Bi2O3 (space group C2/c) / a fit to the RPA's screening (on r2SCAN's bands) / inverse screening length μ 1.28 Å⁻¹
cubic BeCu (space group P213) / isotropic Eliashberg theory in PBEsol / Tc (isotropic Migdal–Eliashberg) 4.7 K